Calculated properties

| formula | symmetry | system | experimental value | theory | electron effective mass m* [m_0] |
|---|---|---|---|---|---|
| baria | P4/nmm, #129 | on the lattice of PbO | unstrained BaO (phase not stated): electron mass 0.86 m_e (500 to 700 K, polaron, Hall mobility) | GGA-PBE | 0.47 |